Computed values

compound, symmetry, case, lab value, method, remark, result
Cd4MgS2Se3, R3m, -, -, r²SCAN+D3(BJ)-ATM, doubtful: it includes the strain energy of another functional's geometry, heat of formation -0.93 eV atom⁻¹
LaSnY2, P4mm, -, -, PBEsol, without LO-TO splitting, top zone-centre optical mode 148 cm-1
Ca2MgNP, P4/mmm, -, -, SevenNet-0 (machine-learned potential), -, heat of formation -0.94 eV atom⁻¹
MgSeTe2Zn2, Imm2, "+2.25% shear, axes [100] and [010]", -, MN15, -, calculated band gap 3.49 eV
chalcopyrite As2CdSn, I-42d, -, "thermal conductivity 4 W/(m K) (chalcopyrite, 300 K), thermal conductivity 4 W/(m K) (298 K)", PBEsol, -, lowest zone-centre optic mode frequency (negative when imaginary) 40.03 cm-1; average lattice thermal conductivity at 300 K 7.917 W m-1 K-1; lattice thermal conductivity κ⊥ (normal to c) at 300 K 7.905 W m-1 K-1; lattice thermal conductivity κL along c at 300 K 7.940 W m-1 K-1; isotropic average of the lattice thermal conductivity tensor at 300 K in the absence of isotopic disorder 8.063 W m-1 K-1
MgSeTe4Zn4, Imm2, uniaxial strain ε = +1.2% along [001], -, M06-SX, -, calculated band gap 2.34 eV
CdNiSi2Y, I-4m2, -, -, mBEEF, -, average volume per atom 17.1 Å3/atom
YVOSe2, C2/m, at 2.5 GPa, -, PBEsol+DMFT, -, largest paramagnetic-state d-shell local moment at long times 2.166 Bohr magnetons; instantaneous d-shell moment (maximum over sites) 2.488 Bohr magnetons
CaO2, C2/c, -, -, HSE06, -, calculated band gap 5.28 eV
Cu3LiTe4Ti, P-43m, (111) plane strained biaxially by +4.5%, -, HSEsol+SOC, -, lowest zone-centre optic mode frequency (negative when imaginary) 56.81 cm-1
Ga2Hf2O7, C2/m, -, -, LDA, -, calculated band gap 2.80 eV
As2Cu2HgSr, P-3m1, -, -, PET-OMat-S (machine-learned potential), -, lowest zone-centre optic mode frequency (negative when imaginary) 53.00 cm-1